Simulation summary

When an O atom (bonded to 2 In, 1 Ga and 1 Zn; to 2 In and 1 Zn without the defect; 2.64 Å from the defect) at an O vacancy with one H 2.9 Å away (charge -1; as H on metal; the missing O was bonded to 2 Ga and 1 Zn; the metals nearest to the vacant site are In at 2.1 Å, In at 2.1 Å, Zn at 2.2 Å, Zn at 3.3 Å and Ga at 3.4 Å) in amorphous indium gallium zinc oxide with an atomic ratio of In:Ga:Zn = 2:1:2 is calculated with HSE06 on r²SCAN geometries (remark: such values missed their lab check; a learned potential made the glass; it may ionize in a larger cell; metals trap two of the electrons, and in HSE06 such forms are almost never as stable as charge +1; includes a lasting rearrangement of the glass), the ¹⁷O quadrupole coupling constant (C_Q) is -2.34 MHz. When manganese substituting for silicon (Mn_Si) in RuSi in Pm-3m is calculated with PBEsol on r²SCAN geometries (remark: not checked against measurements; may not be converged with the cell's size), the Mn impurity formation energy, referenced to bulk Mn and bulk Si is 0.88 eV. When sulfur interstitial migration in WSi2 in I4/mmm (along [001], the slowest diffusion direction) is calculated with r²SCAN+rVV10 + harmonic transition-state theory on rescaled r²SCAN geometries and vibrations (remark: not checked against measurements; most of the impurity would be trapped at vacancies, so a measured diffusivity would be lower), the log₁₀[D(100 °C)/(m² s⁻¹)] is -30.4, the log₁₀[D(400 °C)/(m² s⁻¹)] is -19.1, the log₁₀[D(800 °C)/(m² s⁻¹)] is -13.9, the activation energy for diffusion from the Arrhenius slope at 400 °C is 1.87 eV and the log10 D0 (D0 in m²/s, T = 400 °C) is -5.1. When a free-standing (0001) film of 7 cation layers cut from wurtzite (P63mc) ZnO (2×2 cell, with 2 × (OH⁻ added on the positive face and H⁺ added on the negative face), doped with 1 Mg for Zn per 36 Å² cell, dopants in the outermost cation layer at the polarization's negative face) is calculated with one-shot HSE06 on r²SCAN+rVV10 orbitals and geometries (remark: not checked against measurements), the solution energy (taking up rock-salt MgO and giving off wurtzite ZnO) is 0.191 eV per Mg. When Fe on Hf's site in HfSiO4 in I41/amd (charge 0, spin 3, about C1 symmetry, nucleus: Si with 4 O at 1.59 to 1.67 Å, 3.28 Å from the atom with the most spin) is calculated with DD-PBE0 on HSE06 geometries (remark: the ground state is unsure), the integrated spin magnetization in the atom's Voronoi volume is -0.010 electrons. We ran LAK on r²SCAN geometries on an O atom (bonded to 1 In, 1 Ga and 1 Zn; 3.04 Å from the defect) at an O vacancy holding one H (charge -1; as H on metal; the missing O was bonded to 2 In and 2 Zn; nearest metals Zn at 1.5 Å, In at 1.7 Å, Zn at 2.1 Å, In at 2.5 Å and In at 3.5 Å) in amorphous indium gallium zinc oxide with an atomic ratio of In:Ga:Zn = 2:1:3 (remark: such values missed their lab check; a learned potential made the glass; it may ionize in a larger cell; metals trap two of the electrons, and in HSE06 such forms are almost never as stable as charge +1; the sign means little, as η is near 1) and found that its ¹⁷O quadrupole coupling constant (C_Q) is 4.43 MHz. We ran r²SCAN+rVV10 on the band of the Si-N stretch of NH2 bonded to Si (2 modes per cell) at the reacting site after the step N-H* + SiMe3(NMe2) → N-SiMe3* + HNMe2 on Si(100)-2×1 saturated with one NH2 and one H per dimer (NH2 groups aligned on one side of the row) (A_cell = 1.2 nm²) (remark: the product may have lower forms) and found that its lower end of the band's harmonic frequency range is 785 cm-1 and its ν̃_harm of the band's highest-wavenumber component is 794 cm-1. We ran LAK on r²SCAN geometries on an O atom (bonded to 3 Ga and 1 Zn; to 2 Ga and 1 Zn without the defect; 3.88 Å from the defect) at interstitial H (charge -1; as a hydroxyl; nearest metals Ga at 2.5 Å, Ga at 2.7 Å, Ga at 3.1 Å, Ga at 3.3 Å and Ga at 3.3 Å) in amorphous Ga-Zn mixed oxide with a molar Ga-to-Zn ratio of 2:1 (remark: such values missed their lab check; a learned potential made the glass; metals trap two of the electrons; includes a lasting rearrangement of the glass; the sign means little, as η is near 1) and found that its ¹⁷O quadrupole coupling constant (C_Q) is 2.94 MHz.